When diffusion of the B interstitial or interstitialcy along the Σ5 (310)[001] symmetric tilt grain boundary in diamond-cubic Si (defect charge 0) is calculated with DD-PBE0 (remark: not checked against measurements; a filled level lies in the conduction band, so the defect's own charge may not be the cell's; its electronic state is unsure), the energy of the segregated defect minus that of the same defect in bulk Si is -0.96 eV.